DFT results

We ran DFT-HSE06 on the Au interstitial in zeta-Nb2O5 (remark: this charge state isn't settled) and found that its distance between Au and its nearest neighbor O in the +5 charge state is 1.93 angstrom, its distance between Au and its nearest neighbor O in the +3 charge state is 1.97 angstrom and its distance between Au and its nearest neighbor O in the +1 charge state is 2.01 angstrom.